Relaxed structures from a DFT study of these cases:
- (cyclopentadienyl)trimethoxohafnium adsorbed on a full inhibitor layer of acetylacetone (enol) (bound by Hacac + OH* → C5H7O2* + H2O; 3.3 per nm²) on amorphous HfO2 with 6.7 OH per nm²
- the reaction [C5H7O2]* + HfCp(OMe)3 → OMe* + [C5H7O2]Hf(C5H5)(OMe)2* (HfCp(OMe)3 = (cyclopentadienyl)trimethoxohafnium) at a full inhibitor layer of acetylacetone (enol) (bound by Hacac + OH* → C5H7O2* + H2O; 3.3 per nm²) on amorphous HfO2 with 6.7 OH per nm²
- the reaction O-H* + HfCp(OMe)3 → O-Hf(C5H5)(OMe)2* + MeOH (HfCp(OMe)3 = (cyclopentadienyl)trimethoxohafnium) at a full inhibitor layer of acetylacetone (enol) (bound by Hacac + OH* → C5H7O2* + H2O; 3.3 per nm²) on amorphous HfO2 with 6.7 OH per nm²
- the reaction O-H* + HfCp(OMe)3 → O-Hf(OMe)3* + CpH (HfCp(OMe)3 = (cyclopentadienyl)trimethoxohafnium) at a full inhibitor layer of acetylacetone (enol) (bound by Hacac + OH* → C5H7O2* + H2O; 3.3 per nm²) on amorphous HfO2 with 6.7 OH per nm²
- (cyclopentadienyl)trimethoxohafnium adsorbed on a full inhibitor layer of acetylacetone (enol) (bound by Hacac + OH* → C5H7O2* + H2O; 3.3 per nm²), less one molecule per cell, on amorphous HfO2 with 6.7 OH per nm²
- the reaction O-H* + HfCp(OMe)3 → O-Hf(C5H5)(OMe)2* + MeOH (HfCp(OMe)3 = (cyclopentadienyl)trimethoxohafnium) at a full inhibitor layer of acetylacetone (enol) (bound by Hacac + OH* → C5H7O2* + H2O; 3.3 per nm²), less one molecule per cell, on amorphous HfO2 with 6.7 OH per nm²
- the reaction [C5H7O2]* + HfCp(OMe)3 → OMe* + [C5H7O2]Hf(C5H5)(OMe)2* (HfCp(OMe)3 = (cyclopentadienyl)trimethoxohafnium) at a full inhibitor layer of acetylacetone (enol) (bound by Hacac + OH* → C5H7O2* + H2O; 3.3 per nm²), less one molecule per cell, on amorphous HfO2 with 6.7 OH per nm²
- the reaction O-H* + HfCp(OMe)3 → O-Hf(OMe)3* + CpH (HfCp(OMe)3 = (cyclopentadienyl)trimethoxohafnium) at a full inhibitor layer of acetylacetone (enol) (bound by Hacac + OH* → C5H7O2* + H2O; 3.3 per nm²), less one molecule per cell, on amorphous HfO2 with 6.7 OH per nm²

They can include metastable forms and reference structures, such as a clean host or a free molecule. Learned potentials proposed many of the starting structures, and made any amorphous part.

A slab (C27H48Hf29O69), relaxed in r2SCAN+rVV10 with the first 49 atoms held:
173
Lattice="11.0452 0 0 -0.3012 10.8186 0 0 0 32.5" pbc="T T F"
H 3.936 6.808 6
O 4.147 7.473 6.655
H 0.503 1.544 7.021
H 2.618 3.776 7.005
O 1.034 0.885 7.479
O 1.971 3.436 7.627
H 6.892 8.544 7.691
O 1.544 9.102 7.869
O 9.528 8.735 8.066
Hf 3.057 7.979 8.209
H 4.377 10.627 8.22
O 2.018 6.307 8.3
O 4.565 9.685 8.312
O 6.901 8.257 8.61
Hf -0.088 9.996 8.559
O 10.165 4.413 8.75
Hf 2.333 1.742 8.914
O 4.261 1.958 8.916
Hf 1.026 4.792 8.981
H 6.879 6.044 8.958
O 9.872 0.572 9.287
O 6.962 5.309 9.578
O 7.571 2.533 9.751
Hf 8.725 8.243 9.782
O 1.72 0.124 9.932
Hf 5.617 9.168 10.042
O 1.548 3.061 10.13
Hf 8.717 4.309 10.109
O 3.958 7.954 10.117
Hf 5.618 2.347 10.356
O 9.403 6.454 10.389
O 10.53 9.066 10.431
O 5.564 0.263 10.567
Hf 8.797 1.012 10.78
O 7.66 9.826 10.836
O 0.983 5.385 10.872
O 5.046 4.194 10.951
O 6.887 7.56 10.973
O 9.74 2.813 11.216
Hf 6.206 5.764 11.69
O 1.466 8.172 11.661
Hf 0.733 10.249 11.7
Hf -0.152 6.857 11.828
Hf 0.517 3.438 11.92
O 7.726 4.499 11.956
O 4.279 2.079 12.061
O 6.846 1.814 12.203
Hf 3.387 7.977 12.179
O 5.192 9.052 12.168
O 10.015 0.175 12.213
O 1.024 1.514 12.357
O 4.168 6.15 12.351
O 10.274 5.032 12.604
O 2.79 10.174 12.6
Hf 5.188 0.313 12.658
Hf 4.014 3.967 12.773
O 9.4 8.112 12.75
Hf 7.356 8.721 12.775
O 2.042 4.163 13.216
O 6.792 6.874 13.448
Hf 7.37 3.206 13.618
O 5.755 4.389 13.593
O 6.645 10.464 13.609
O 0.424 9.891 13.694
O 0.42 6.836 13.901
Hf 10.752 1.076 13.953
O 8.802 1.768 14.104
O -0.038 3.132 14.242
O 3.038 8.076 14.281
O 4.402 0.116 14.612
O 3.817 2.868 14.563
Hf 10.249 5.102 14.582
Hf 10.094 8.577 14.68
Hf 2.187 10.054 14.704
O 8.259 4.728 14.814
O 7.937 8.691 14.838
O 1.57 1.18 15.037
Hf 1.906 3.301 15.139
Hf 7.944 0.314 15.245
O 6.421 1.926 15.221
H 4.893 7.686 15.262
O 9.609 10.512 15.288
Hf 7.425 6.665 15.36
Hf 1.87 6.83 15.408
O 9.511 6.797 15.531
O 3.38 5.376 15.638
O 0.827 5.012 15.841
O 0.912 8.61 15.799
Hf 4.552 1.607 15.9
O 5.451 7.274 15.941
O 8.976 1.743 16.698
O 2.935 10.707 16.76
O 2.869 2.663 16.898
O 6.554 5.319 17.029
O 6.899 10.552 17.088
Hf 4.384 5.909 17.224
O 2.834 7.273 17.294
O 7.873 7.669 17.312
H 0.378 10.657 17.304
H 3.079 3.331 17.596
H 0.338 2.081 17.802
O 5.171 1.5 17.943
C 9.34 1.518 17.881
C 2.4 10.764 17.938
H 6.984 2.861 17.975
C 7.368 4.938 17.994
H 0.966 9.196 18.024
C 8.6 7.051 18.128
C 1.005 10.281 18.116
H 10.293 3.393 18.201
H 2.508 7.458 18.19
C 7.327 10.611 18.298
C 10.492 2.334 18.387
C 8.456 5.672 18.404
H 10.613 7.543 18.435
O 3.498 4.628 18.513
C 8.704 0.57 18.715
C 7.006 3.688 18.683
H 9.5 8.896 18.717
C 9.645 7.827 18.866
H 6.765 8.711 18.919
C 3.388 0.427 19.041
C 4.596 1.124 19.014
H 5.988 3.797 19.071
O 5.175 6.701 19.136
H 0.602 10.602 19.075
H 9.079 5.254 19.182
H 5.528 9.894 19.17
C 6.604 9.734 19.253
H 10.715 2.183 19.442
H 7.682 3.46 19.504
H 9.018 0.496 19.749
H 9.685 7.576 19.928
H 2.915 0.304 19.999
O 2.453 6.938 19.967
H 6.321 1.553 20.199
H 0.207 6.087 20.221
C 5.241 1.498 20.315
Hf 2.639 4.742 20.302
C 5.299 7.158 20.305
H 6.927 9.862 20.285
H 4.873 2.482 20.624
H 9.715 3.898 20.601
H 7.419 7.351 20.567
H 1.357 9.245 20.575
O 2.301 2.897 20.748
C 2.968 7.878 20.698
C 4.322 7.971 20.939
C 0.31 5.358 21.013
H 6.752 5.787 20.99
C 6.57 6.861 21.044
H 4.986 0.784 21.098
H 1.157 1.243 21.175
C 10.44 4.304 21.289
C 1.997 8.817 21.348
O 4.17 4.953 21.469
C 1.944 1.87 21.615
H 4.654 8.609 21.748
H 2.809 1.23 21.831
H 2.495 9.619 21.892
H 1.335 8.271 22.024
H 6.516 7.168 22.087
C 1.078 5.549 22.217
H 1.783 6.341 22.426
H 1.564 2.268 22.558
C 10.646 3.855 22.59
C 4.493 4.56 22.776
H 5.574 4.397 22.86
H 10.129 3.032 23.064
H 3.978 3.634 23.053
C 0.651 4.606 23.156
H 4.205 5.337 23.494
H 1.062 4.48 24.148

A slab (C20H38Hf28O67), relaxed in r2SCAN+rVV10 with the first 49 atoms held:
153
Lattice="11.0452 0 0 -0.3012 10.8186 0 0 0 30" pbc="T T F"
H 3.936 6.808 6
O 4.147 7.473 6.655
H 0.503 1.544 7.021
H 2.618 3.776 7.005
O 1.034 0.885 7.479
O 1.971 3.436 7.627
H 6.892 8.544 7.691
O 1.544 9.102 7.87
O 9.528 8.735 8.066
Hf 3.057 7.979 8.209
H 4.377 10.627 8.22
O 2.018 6.307 8.3
O 4.565 9.685 8.312
O 6.901 8.257 8.61
Hf -0.088 9.996 8.559
O 10.165 4.413 8.75
Hf 2.333 1.742 8.914
O 4.261 1.958 8.916
Hf 1.026 4.792 8.981
H 6.879 6.044 8.958
O 9.872 0.572 9.287
O 6.962 5.309 9.578
O 7.571 2.533 9.751
Hf 8.725 8.243 9.782
O 1.72 0.124 9.932
Hf 5.617 9.168 10.042
O 1.548 3.061 10.13
Hf 8.717 4.309 10.109
O 3.958 7.954 10.117
Hf 5.618 2.347 10.356
O 9.403 6.454 10.389
O 10.53 9.066 10.431
O 5.564 0.263 10.567
Hf 8.797 1.012 10.78
O 7.66 9.826 10.836
O 0.983 5.385 10.872
O 5.046 4.194 10.951
O 6.887 7.56 10.973
O 9.74 2.813 11.216
Hf 6.206 5.764 11.69
O 1.466 8.172 11.661
Hf 0.733 10.249 11.7
Hf -0.152 6.857 11.828
Hf 0.517 3.438 11.92
O 7.726 4.499 11.956
O 4.279 2.079 12.061
O 6.846 1.814 12.203
Hf 3.387 7.977 12.179
O 5.192 9.052 12.168
O 10.007 0.164 12.216
O 1.02 1.507 12.35
O 4.183 6.154 12.357
O 10.266 5.035 12.596
O 2.803 10.184 12.611
Hf 5.161 0.314 12.688
Hf 4.01 3.963 12.783
O 9.41 8.119 12.764
Hf 7.364 8.718 12.761
O 2.026 4.17 13.181
O 6.842 6.863 13.457
Hf 7.38 3.193 13.6
O 5.753 4.362 13.608
O 6.649 10.454 13.591
O 0.438 9.883 13.693
Hf 10.744 1.065 13.947
O 0.42 6.841 13.888
O 8.808 1.767 14.14
O -0.055 3.13 14.216
O 3.055 8.077 14.278
O 3.744 2.797 14.519
Hf 10.246 5.104 14.572
O 4.401 0.162 14.663
Hf 10.128 8.602 14.689
Hf 2.213 10.094 14.718
O 8.259 4.745 14.839
O 7.952 8.71 14.845
O 1.536 1.156 15.026
Hf 1.873 3.295 15.102
Hf 7.918 0.29 15.235
O 6.447 1.902 15.174
H 4.893 7.565 15.199
O 9.611 10.52 15.302
Hf 7.519 6.725 15.375
Hf 1.87 6.82 15.382
O 3.302 5.312 15.483
O 9.563 6.813 15.548
O 0.798 4.999 15.839
O 0.952 8.623 15.813
O 5.462 7.154 15.876
Hf 4.569 1.732 15.974
H 6.129 3.714 16.425
O 5.198 3.713 16.677
O 8.808 1.637 16.823
O 2.713 2.614 16.894
O 2.893 10.74 16.852
Hf 4.527 5.655 16.972
O 6.662 10.457 16.982
O 6.838 5.587 17.173
O 2.895 7.091 17.238
H 0.575 0.101 17.29
O 8.127 7.88 17.369
H 2.895 3.28 17.582
H 2.969 7.942 17.675
H 0.786 9.358 17.819
C 2.569 0.056 17.974
C 8.963 1.435 18.055
O 5.107 1.465 18.105
C 0.859 10.417 18.068
C 7.494 5.235 18.25
C 6.942 10.498 18.23
H 10.958 2.102 18.318
H 7.078 3.126 18.337
C 8.703 7.351 18.342
O 3.32 4.619 18.449
H 9.752 3.358 18.489
C 9.971 2.317 18.736
C 8.516 6.001 18.748
C 8.241 0.476 18.789
H 9.618 9.216 18.827
H 5.072 9.712 18.844
H 6.385 8.569 18.883
C 7.039 4.013 18.971
O 5.056 6.558 18.983
C 3.167 0.596 19.113
C 4.419 1.223 19.135
H 0.757 4.468 19.123
C 6.128 9.607 19.099
H 0.439 10.622 19.051
H 5.988 4.125 19.247
H 10.614 7.776 19.177
C 9.603 8.196 19.198
C 2.759 4.939 19.552
H 9.039 5.654 19.629
H 10 2.187 19.818
H 1.672 3.127 19.783
H 8.411 0.404 19.855
H 7.631 3.85 19.87
C 1.503 4.203 19.878
H 2.607 0.548 20.038
C 4.489 6.572 20.113
H 9.271 8.185 20.24
H 6.283 9.816 20.156
H 6.068 1.647 20.421
C 3.298 5.885 20.411
C 4.979 1.679 20.456
H 4.683 2.72 20.625
H 1.12 4.439 20.87
H 6.213 7.397 21.069
C 5.133 7.372 21.212
H 4.767 8.401 21.171
H 4.604 1.082 21.287
H 2.839 6.033 21.379
H 4.89 6.966 22.194

A slab (C28H52Hf29O70), relaxed in r2SCAN+rVV10 with the first 49 atoms held:
179
Lattice="11.0452 0 0 -0.3012 10.8186 0 0 0 32.5" pbc="T T F"
H 3.936 6.808 6
O 4.147 7.473 6.655
H 0.503 1.544 7.021
H 2.618 3.776 7.005
O 1.034 0.885 7.479
O 1.971 3.436 7.627
H 6.892 8.544 7.691
O 1.544 9.102 7.869
O 9.528 8.735 8.066
Hf 3.057 7.979 8.209
H 4.377 10.627 8.22
O 2.018 6.307 8.3
O 4.565 9.685 8.312
O 6.901 8.257 8.61
Hf -0.088 9.996 8.559
O 10.165 4.413 8.75
Hf 2.333 1.742 8.914
O 4.261 1.958 8.916
Hf 1.026 4.792 8.981
H 6.879 6.044 8.958
O 9.872 0.572 9.287
O 6.962 5.309 9.578
O 7.571 2.533 9.751
Hf 8.725 8.243 9.782
O 1.72 0.124 9.932
Hf 5.617 9.168 10.042
O 1.548 3.061 10.13
Hf 8.717 4.309 10.109
O 3.958 7.954 10.117
Hf 5.618 2.347 10.356
O 9.403 6.454 10.389
O 10.53 9.066 10.431
O 5.564 0.263 10.567
Hf 8.797 1.012 10.78
O 7.66 9.826 10.836
O 0.983 5.385 10.872
O 5.046 4.194 10.951
O 6.887 7.56 10.973
O 9.74 2.813 11.216
Hf 6.206 5.764 11.69
O 1.466 8.172 11.661
Hf 0.733 10.249 11.7
Hf -0.152 6.857 11.828
Hf 0.517 3.438 11.92
O 7.726 4.499 11.956
O 4.279 2.079 12.061
O 6.846 1.814 12.203
Hf 3.387 7.977 12.179
O 5.192 9.052 12.168
O 10.029 0.159 12.193
O 1.039 1.508 12.376
O 4.153 6.147 12.374
O 10.264 5.032 12.588
O 2.822 10.188 12.621
Hf 5.187 0.324 12.688
Hf 3.99 3.959 12.747
O 9.39 8.116 12.75
Hf 7.336 8.697 12.788
O 2.011 4.167 13.191
O 6.797 6.85 13.48
Hf 7.385 3.209 13.62
O 5.741 4.353 13.578
O 6.626 10.437 13.641
O 0.471 9.869 13.699
Hf 10.709 1.035 13.933
O 0.417 6.861 13.856
O 8.789 1.744 14.137
O 10.947 3.103 14.199
O 3.06 8.12 14.293
O 4.369 0.367 14.62
O 3.727 2.987 14.584
Hf 10.3 5.106 14.552
Hf 10.115 8.577 14.662
Hf 2.272 10.153 14.697
O 8.303 4.723 14.818
O 7.948 8.662 14.851
O 1.502 1.117 15.069
Hf 1.812 3.17 15.089
O 9.583 10.468 15.216
Hf 7.91 0.294 15.279
O 6.493 1.973 15.251
Hf 7.534 6.708 15.409
Hf 1.85 6.942 15.41
O 9.601 6.784 15.535
H 4.936 7.544 15.587
O 0.976 4.99 15.704
O 0.936 8.627 15.862
Hf 4.614 1.898 16.039
O 5.606 7.145 16.16
H 6.022 4.032 16.44
O 5.1 3.967 16.719
O 3.163 6.372 16.722
O 9.094 1.404 16.826
O 3.411 0.026 16.854
O 2.697 2.712 16.922
O 6.758 10.44 17.048
O 7.09 5.62 17.247
H 8.488 3.278 17.401
O 8.335 7.934 17.405
H 2.834 3.413 17.588
Hf 4.784 5.869 17.692
H 0.937 9.593 17.784
C 9.352 1.083 18.02
O 5.331 1.645 18.04
C 8.016 5.166 18.07
C 2.74 10.692 18.086
H 0.417 1.084 18.214
H 2.33 8.627 18.198
H 10.75 2.678 18.251
H 7.022 3.3 18.345
C 8.025 3.715 18.291
C 9.006 7.388 18.305
C 7.135 10.379 18.276
C 1.82 9.574 18.418
C 10.611 1.654 18.601
C 8.958 5.999 18.606
H 10.078 9.192 18.688
C 8.538 0.239 18.788
O 3.324 4.577 18.765
H 6.476 8.46 18.805
H 5.275 9.687 19.049
C 4.749 1.306 19.111
C 3.535 0.616 19.152
H 8.609 3.435 19.167
O 4.352 7.191 19.159
C 9.92 8.223 19.15
C 6.34 9.483 19.153
H 9.673 5.59 19.308
H -0.173 7.713 19.317
O 5.85 5.015 19.516
H 1.558 9.589 19.473
H 10.625 1.622 19.691
H 8.789 0.083 19.83
H 1.72 2.843 19.945
H 0.99 4.442 19.893
C 3.109 4.422 20.004
H 3.176 0.333 20.13
H 9.455 8.375 20.129
H 6.433 2.009 20.209
H 6.636 9.556 20.199
C 5.475 1.533 20.401
C 1.776 3.85 20.368
C 5.441 4.804 20.681
H -0.212 10.273 20.706
H 5.628 0.573 20.899
C 4.06 4.707 21.004
Hf 3.802 7.446 20.986
H 4.87 2.149 21.07
O 3.741 9.385 21.325
H 1.612 3.808 21.442
H -0.005 6.41 21.491
O 1.972 6.973 21.488
H 7.324 5.237 21.567
H 6.832 3.551 21.678
C 6.474 4.58 21.748
H 7.248 7.554 21.829
C -0.163 10.334 21.802
H 1.289 1.473 21.981
H 3.791 4.494 22.031
H 0.632 9.633 22.084
C 0.403 0.915 22.247
C 0.828 6.6 22.181
O 5.268 7.178 22.268
H 9.057 9.063 22.327
H 3.464 0.231 22.394
C 9.561 10.015 22.423
C 6.479 7.796 22.578
H 6.383 8.891 22.605
C 3.499 10.016 22.552
H 6.072 4.752 22.743
H 0.992 5.686 22.767
H 0.508 7.384 22.879
C 10.411 1.345 22.993
C 9.425 0.274 23.104
H 2.723 9.506 23.14
H 4.407 10.054 23.168
H 10.311 2.322 23.447
H 6.844 7.462 23.556
H 8.497 0.347 23.655

A slab (C23H46Hf29O70), relaxed in r2SCAN+rVV10 with the first 49 atoms held:
168
Lattice="11.0452 0 0 -0.3012 10.8186 0 0 0 32.5" pbc="T T F"
H 3.936 6.808 6
O 4.147 7.473 6.655
H 0.503 1.544 7.021
H 2.618 3.776 7.005
O 1.034 0.885 7.479
O 1.971 3.436 7.627
H 6.892 8.544 7.691
O 1.544 9.102 7.869
O 9.528 8.735 8.066
Hf 3.057 7.979 8.209
H 4.377 10.627 8.22
O 2.018 6.307 8.3
O 4.565 9.685 8.312
O 6.901 8.257 8.61
Hf -0.088 9.996 8.559
O 10.165 4.413 8.75
Hf 2.333 1.742 8.914
O 4.261 1.958 8.916
Hf 1.026 4.792 8.981
H 6.879 6.044 8.958
O 9.872 0.572 9.287
O 6.962 5.309 9.578
O 7.571 2.533 9.751
Hf 8.725 8.243 9.782
O 1.72 0.124 9.932
Hf 5.617 9.168 10.042
O 1.548 3.061 10.13
Hf 8.717 4.309 10.109
O 3.958 7.954 10.117
Hf 5.618 2.347 10.356
O 9.403 6.454 10.389
O 10.53 9.066 10.431
O 5.564 0.263 10.567
Hf 8.797 1.012 10.78
O 7.66 9.826 10.836
O 0.983 5.385 10.872
O 5.046 4.194 10.951
O 6.887 7.56 10.973
O 9.74 2.813 11.216
Hf 6.206 5.764 11.69
O 1.466 8.172 11.661
Hf 0.733 10.249 11.7
Hf -0.152 6.857 11.828
Hf 0.517 3.438 11.92
O 7.726 4.499 11.956
O 4.279 2.079 12.061
O 6.846 1.814 12.203
Hf 3.387 7.977 12.179
O 5.192 9.052 12.168
O 10.03 0.159 12.192
O 1.039 1.509 12.375
O 4.154 6.147 12.372
O 10.264 5.034 12.588
O 2.821 10.189 12.621
Hf 5.186 0.323 12.689
Hf 3.991 3.959 12.747
O 9.39 8.117 12.753
Hf 7.338 8.697 12.788
O 2.012 4.17 13.19
O 6.801 6.85 13.48
Hf 7.385 3.209 13.619
O 5.741 4.354 13.577
O 6.629 10.437 13.639
O 0.47 9.868 13.7
Hf 10.708 1.036 13.932
O 0.414 6.862 13.858
O 8.788 1.744 14.136
O 10.945 3.105 14.194
O 3.059 8.12 14.29
O 4.371 0.359 14.623
O 3.728 2.98 14.579
Hf 10.298 5.107 14.553
Hf 10.117 8.577 14.667
Hf 2.27 10.151 14.699
O 8.301 4.726 14.817
O 7.949 8.663 14.856
O 1.498 1.119 15.067
Hf 1.811 3.172 15.084
O 6.491 1.969 15.246
O 9.583 10.47 15.219
Hf 7.908 0.294 15.279
Hf 7.536 6.709 15.409
Hf 1.85 6.939 15.408
O 9.601 6.786 15.543
H 4.936 7.538 15.576
O 0.971 4.988 15.702
O 0.945 8.627 15.864
Hf 4.613 1.896 16.037
O 5.607 7.145 16.151
H 6.037 4.012 16.437
O 5.113 3.954 16.713
O 3.175 6.343 16.692
O 9.08 1.406 16.83
O 3.389 0.044 16.856
O 2.698 2.718 16.913
O 6.741 10.44 17.044
O 7.092 5.633 17.254
H 8.47 3.276 17.406
O 8.353 7.952 17.44
H 2.827 3.419 17.581
Hf 4.792 5.862 17.678
H 0.818 9.769 17.734
C 9.35 1.058 18.014
H 0.416 1.224 17.974
O 5.335 1.636 18.043
C 8.016 5.175 18.079
C 2.673 10.77 18.08
C 8.017 3.722 18.296
C 9.005 7.398 18.349
H 2.12 8.742 18.266
C 7.109 10.382 18.273
H 7.011 3.315 18.36
C 1.666 9.729 18.414
H 10.65 2.686 18.465
C 10.63 1.6 18.577
C 8.954 6.002 18.626
O 3.307 4.572 18.749
C 8.525 0.226 18.782
H 6.427 8.475 18.814
H 10.037 9.211 18.811
H 5.234 9.714 19.03
C 3.485 0.691 19.138
C 4.725 1.333 19.109
O 4.36 7.188 19.129
H 8.601 3.438 19.171
C 9.907 8.217 19.225
C 6.296 9.503 19.151
H 9.66 5.586 19.333
H -0.171 7.723 19.349
O 5.827 5.007 19.508
H 1.346 9.816 19.45
H 10.786 1.331 19.622
H 8.786 0.049 19.816
H 1.739 2.802 19.942
H 0.97 4.383 19.853
C 3.084 4.417 19.984
H 3.079 0.471 20.111
H 6.418 1.979 20.236
H 9.463 8.304 20.223
H 6.577 9.58 20.201
C 1.763 3.818 20.346
C 5.433 1.554 20.412
C 5.406 4.84 20.676
H 5.522 0.6 20.936
Hf 3.668 7.435 20.911
H 4.846 2.219 21.049
C 4.024 4.729 20.988
O 1.799 6.936 21.196
O 3.553 9.369 21.242
H 1.592 3.79 21.42
H -0.085 6.138 21.396
H 6.968 3.757 21.609
H 7.164 5.505 21.656
C 6.435 4.699 21.759
H 3.75 4.536 22.018
C 0.697 6.631 21.988
H 1.796 10.111 22.046
C 2.865 10.011 22.279
H 3.57 0.2 22.441
O 4.955 7.17 22.376
H 0.259 7.538 22.424
H 5.999 4.722 22.754
H 0.966 5.958 22.813
H 6.884 7.722 22.839
H 5.678 9.019 22.961
C 5.846 7.945 23.12
H 2.947 9.468 23.231
H 5.739 7.735 24.191

A slab (C20H38Hf28O67), relaxed in r2SCAN+rVV10 with the first 49 atoms held:
153
Lattice="11.0452 0 0 -0.3012 10.8186 0 0 0 30" pbc="T T F"
H 3.936 6.808 6
O 4.147 7.473 6.655
H 0.503 1.544 7.021
H 2.618 3.776 7.005
O 1.034 0.885 7.479
O 1.971 3.436 7.627
H 6.892 8.544 7.691
O 1.544 9.102 7.87
O 9.528 8.735 8.066
Hf 3.057 7.979 8.209
H 4.377 10.627 8.22
O 2.018 6.307 8.3
O 4.565 9.685 8.312
O 6.901 8.257 8.61
Hf -0.088 9.996 8.559
O 10.165 4.413 8.75
Hf 2.333 1.742 8.914
O 4.261 1.958 8.916
Hf 1.026 4.792 8.981
H 6.879 6.044 8.958
O 9.872 0.572 9.287
O 6.962 5.309 9.578
O 7.571 2.533 9.751
Hf 8.725 8.243 9.782
O 1.72 0.124 9.932
Hf 5.617 9.168 10.042
O 1.548 3.061 10.13
Hf 8.717 4.309 10.109
O 3.958 7.954 10.117
Hf 5.618 2.347 10.356
O 9.403 6.454 10.389
O 10.53 9.066 10.431
O 5.564 0.263 10.567
Hf 8.797 1.012 10.78
O 7.66 9.826 10.836
O 0.983 5.385 10.872
O 5.046 4.194 10.951
O 6.887 7.56 10.973
O 9.74 2.813 11.216
Hf 6.206 5.764 11.69
O 1.466 8.172 11.661
Hf 0.733 10.249 11.7
Hf -0.152 6.857 11.828
Hf 0.517 3.438 11.92
O 7.726 4.499 11.956
O 4.279 2.079 12.061
O 6.846 1.814 12.203
Hf 3.387 7.977 12.179
O 5.192 9.052 12.168
O 9.988 0.181 12.236
O 1.021 1.501 12.362
O 4.183 6.153 12.369
O 10.279 5.048 12.576
O 2.797 10.193 12.606
Hf 5.177 0.313 12.69
Hf 4.037 3.957 12.79
O 9.398 8.115 12.778
Hf 7.347 8.693 12.788
O 2.044 4.136 13.15
O 6.781 6.867 13.498
Hf 7.409 3.177 13.603
O 5.778 4.328 13.608
O 6.666 10.448 13.593
O 0.439 9.907 13.706
O 0.405 6.865 13.892
Hf 10.732 1.07 13.964
O -0.069 3.152 14.158
O 8.819 1.754 14.298
O 3.01 8.118 14.274
O 4.381 0.21 14.643
O 3.781 2.813 14.569
Hf 10.248 5.132 14.552
O 8.286 4.756 14.716
Hf 10.112 8.596 14.698
Hf 2.22 10.129 14.704
O 7.936 8.695 14.88
Hf 1.863 3.336 15.033
O 1.502 1.234 15.081
O 6.507 1.863 15.151
Hf 7.904 0.19 15.29
O 3.22 5.311 15.301
H 4.965 6.705 15.254
O 9.617 10.501 15.321
Hf 7.505 6.643 15.439
Hf 1.844 6.861 15.368
O 9.568 6.812 15.578
O 0.777 4.983 15.824
O 0.956 8.662 15.841
Hf 4.711 1.763 15.969
O 5.465 6.503 16.063
O 6.083 10.313 16.626
O 5.44 3.705 16.75
H 6.376 3.988 16.71
O 3.148 0.194 16.855
O 2.976 3.139 16.896
Hf 4.067 5.138 17.071
O 7.537 5.172 17.078
H 0.474 0.291 17.342
O 8.572 0.879 17.344
O 2.77 6.881 17.282
O 7.89 7.795 17.359
H 4.057 9.277 17.655
H 0.83 9.559 17.714
H 2.57 2.952 17.752
H 5.273 8.048 17.921
C 6.032 9.986 17.865
C 2.498 0.339 17.96
H 2.625 7.49 18.006
O 5.093 1.576 18.135
C 0.83 10.596 18.055
H 8.616 3.036 18.192
C 8.146 5.08 18.188
C 4.947 9.042 18.234
C 8.683 7.445 18.282
H 9.595 9.368 18.31
C 8.283 0.492 18.514
C 8.843 6.139 18.749
C 8.107 3.749 18.843
O 5.257 5.883 18.781
C 6.923 10.453 18.821
H 7.072 3.402 18.916
O 2.905 4.632 18.879
C 9.483 8.512 18.968
C 3.03 0.985 19.08
C 4.331 1.508 19.135
H 0.432 10.687 19.063
H 10.465 8.126 19.249
H 9.962 1.592 19.293
H 4.732 9.044 19.303
H 9.451 5.969 19.628
C 9.155 0.961 19.656
H 8.576 3.761 19.825
H 8.972 8.834 19.879
H 6.779 10.153 19.852
H 2.428 1.004 19.978
C 2.777 5.186 20.016
C 4.982 6.245 19.962
H 0.665 5.126 20.124
H 6.595 7.629 20.098
H 9.578 0.101 20.176
H 5.019 3.116 20.331
H 8.561 1.514 20.386
C 4.878 2.035 20.43
H 5.863 1.594 20.6
C 3.74 6.021 20.582
C 6.082 6.91 20.736
C 1.515 4.854 20.755
H 1.462 3.773 20.904
H 6.823 6.153 21.007
H 4.226 1.835 21.278
H 3.577 6.407 21.578
H 5.716 7.389 21.643
H 1.442 5.359 21.716
